At the r2SCAN level, Mnᵢ in ferroelectric orthorhombic hafnium(IV) oxide (remark: a lower state may be missing) shows a Mn local moment for q = +4 (PAW sphere) of 2.69 Bohr magnetons, a Mn local moment for q = +3 (PAW sphere) of 1.86 Bohr magnetons, a Mn local moment for q = +2 (PAW sphere) of 0.98 Bohr magnetons and a Mn local moment for q = -2 (PAW sphere) of 1.29 Bohr magnetons.